Co₂Os₂Ga intermetallic in No. 8 / WC (remark: doubtful: it includes the strain energy of another functional's geometry) / energy of mixing from Os4Ga and Co4Ga in the I4/m structure -10.52 meV/atom